compound	space group	system	method	result	experimental value
CoNiSi4	C2/m, No. 12	-	DFT-LDA	volume per atom 12.4 Å³ per atom	-
wurtzite SiGe	P63mc	C substituting for Ge, 1 in 24	r²SCAN	theoretical largest eigenvalue gap in the neighborhood of the Fermi level 0.587 eV; theoretical highest occupied to lowest unoccupied eigenvalue gap 0.587 eV	Si0.5Ge0.5 (alloy, amorphous): optical gap = 1.43 eV (film, hydrogenated a-Si,Ge:H, about 50 at.% Ge, magnetron sputtered, Tauc plot)